Calculated properties

crystal  space group  case  functional  remark  result
hydroxylated monoclinic HfO2(001), with 7.6 bridging OH per nm²  -  reaction O-H* + O-SiCl3* → (O)2SiCl2* + HCl (later ligand exchange; following O-H* + SiCl4 → O-SiCl3* + HCl; the grafted Si is bonded to two O and one OH of the surface), 1.06 nm² cell  transition-state theory on HSE06-D3(BJ)//r2SCAN+rVV10  r2SCAN+rVV10 missed its lab check on barriers; the forward barrier counts from a state in which a bond has already changed; the products lie above the transition state  log10 of the rate constant of crossing the barrier in s⁻¹ (from an intermediate, 100 °C) 2.1; log10 of the rate constant of crossing the barrier in s⁻¹ (from an intermediate, 200 °C) 4.4; log10 of the rate constant of crossing the barrier in s⁻¹ (from an intermediate, 300 °C) 5.9; log10 of the rate constant of crossing the barrier in s⁻¹ (from an intermediate, 400 °C) 7.0
C  Fd-3m  Cl on C's site, net spin 2 μB at charge -1 and 1 μB at charge -2  DD-r2SCAN  such values missed their lab check  vertical photoionization energy (electron release from charge -2) 0.31 eV; vertical emission energy if radiative (hole capture at charge -2) 5.28 eV
amorphous In-Ga-Zn oxide (In:Ga:Zn = 4:1:1)  -  In atom (neighbours O at 2.13, 2.15, 2.16, 2.16 and 2.22 Å; H at 2.01 Å; nearest metal In at 3.19 Å; 2.01 Å from the defect) at an O vacancy holding one H (charge -1; as H on metal; the missing O was bonded to 3 In; nearest metals In at 2.0 Å, In at 2.1 Å, In at 2.3 Å, In at 3.1 Å and In at 3.3 Å)  r2SCAN  such values missed their lab check, which had only other elements; a learned potential made the glass; metals trap two of the electrons, and in HSE06 such forms are almost never as stable as charge +1; includes a lasting rearrangement of the glass  quadrupole coupling C_Q of ¹¹⁵In -89 MHz; field-gradient asymmetry η 0.64
vacuum-separated ZrO2 (101) slab containing 6 cation planes and constructed from the tetragonal structure (space group P42/nmc)  -  indexed on a 3.6 × 3.6 × 5.2 Å cell, bare, doped with 1 La for Zr and 1 F for O per 45 Å² cell, dopants in the middle layers  r2SCAN+rVV10  not checked against measurements  solution energy (taking up hexagonal La2O3 and HF and giving off monoclinic ZrO2 and H2O) -0.734 eV per La; magnitude of the change on doping in the vacuum-level step 0.22 eV
CrO2Cl2 + SiH3 → CrO2Cl + SiH3Cl (abstraction, gas phase)  -  -  PW6B95-D3(BJ)//ωB97X-D3(BJ)  the same calculation in ωB97M-V missed its lab check on activation energies  activation enthalpy at 298 K (from separated reactants, doublet path) -29.3 kJ/mol
gas-phase ligand exchange Ir(acac)(cod) + Al(CH3)2Cl → Ir(cod)Cl + Al(acac)(CH3)2  -  acac: acetylacetonate, cod: 1,5-cyclooctadiene  PBE0-D3(BJ)//ωB97X-D3(BJ)  not checked against measurements  reaction enthalpy at 298 K -29.5 kJ/mol
reaction Al(CH3CH(CH2)CH3)2* + ZrCpCl3* → Al(CH3CH(CH2)CH3)2Cl* + ZrCpCl2* on Al-terminated D023-ZrAl3(110)  -  -  harmonic transition-state theory on RPBE//rev-vdW-DF2  only an estimate, as no saddle converged  log10 of the forward rate constant in s⁻¹ (200 °C, per site at unit coverages) 8.2; log10 of the forward rate constant in s⁻¹ (300 °C, per site at unit coverages) 8.9; log10 of the forward rate constant in s⁻¹ (400 °C, per site at unit coverages) 9.5; log10 of the backward rate constant in s⁻¹ (300 °C, per site at unit coverages) 5.6
water-solvated [MoO(C3H2O4)(OH)(H2O)2] complex  -  distorted octahedral, doublet, ligand bound by 2 carboxyl O; ligand, in any protonation state: malonate  ωB97M-V/SMD//B3LYP-D4 with no outer waters  -  lowest Wiberg bond order from Mo to the ligand's carboxyl O 0.49; highest Wiberg bond order from Mo to the ligand's carboxyl O 0.57; Wiberg bond order from Mo to oxo 1.96; Wiberg bond order from Mo to hydroxide 0.77; lowest Wiberg bond order from Mo to water 0.17; highest Wiberg bond order from Mo to water 0.32
the aqueous conversion of [GeF(OH)(H2O)2] (seesaw, singlet) to [GeF(OH)] (bent, singlet)  -  balanced by liquid water  LC-ωPBE-D3(BJ)/SMD//B3LYP-D4 with no outer waters  not checked against measurements  standard Gibbs energy change at 25 °C -4.9 kJ/mol
P on Si's site with added H near the interface of HfSiO4 on Si(001)  -  3.2 Å into the Si from interface 1, the upper (001) face of Si against HfSiO4  r2SCAN  one site in one model; its depth differs with its charge; not checked against measurements  binding energy (positive if bound) relative to interstitial H 7.9 Å into the Si (Fermi level at the VBM of Si) 0.87 eV
BaTiO3 (perovskite, 8 f.u.) with 1 In-for-Ti and 1 Nb-for-Ti substitutions  -  stress-free monoclinic Cm phase, most stable ordering found, pseudocubic frame with a ≤ b ≤ c  PBEsol on r2SCAN+rVV10 geometries  not checked against measurements  mean Born effective charge of Ba along a 2.78 e; mean Born effective charge of Ba along b 2.78 e; mean Born effective charge of Ba along c 2.84 e; mean Born effective charge of Ti along a 6.03 e; mean Born effective charge of Ti along b 6.03 e; mean Born effective charge of Ti along c 5.55 e
iridium  Fm-3m, No. 225  randomly distributed Br_Ir substitutional defects, c = 2.9/100 per lattice site  PBEsol  -  density of states at the Fermi level 0.91 states/(eV atom)
hexagonal La2O3  P-3m1  Fe on La's site, net spin 4 μB at charge -1 and 3 μB at charge -2  HSE06  it has rearranged away from the named sites  mass-weighted displacement ΔQ between the charge states (-1/-2) 8.20 amu^½ Å; largest displacement of an atom between the charge states (-1/-2) 0.93 Å
surface dissociation step CH3NCH2* + * → CH3NCH* + H* on Co/Si-terminated CoSi2(110)  -  -  harmonic transition-state theory on r2SCAN+rVV10//rev-vdW-DF2  the same calculation in rev-vdW-DF2 missed its lab check on barriers  log10 of the forward rate constant in s⁻¹ (200 °C) 8.8; log10 of the forward rate constant in s⁻¹ (300 °C) 9.6; log10 of the forward rate constant in s⁻¹ (400 °C) 10.1; log10 of the backward rate constant in s⁻¹ (300 °C, per site at unit coverages) 8.8; log10 of the reaction probability per collision from the gas (300 °C) 0.0
gaseous Fe(C5H7O3)3 (C5H7O3 has SMILES COC(=O)C=C(C)[O-])  -  from the solid, SG P-1, 2 formula units in the primitive cell, packing transferred from the Al analogue (hypothetical)  r2SCAN on geometries relaxed in each spin  -  energy of the S = 1/2 state relative to the S = 5/2 state 46 kJ/mol; energy of the S = 3/2 state relative to the S = 5/2 state 76 kJ/mol
the gas-phase protolysis RuCp2 + HBr → RuCpBr + CpH  -  -  ωB97X-D3(BJ)  -  Ru-C distance (reacting bond in the first reactant) 2.17 Å; Ru-C Mayer bond order (reacting bond in the first reactant) 2.44; Hirshfeld charge on the Ru in the first reactant 0.30 e; H-Br distance (reacting bond in the second reactant) 1.42 Å; H-Br Mayer bond order (reacting bond in the second reactant) 0.99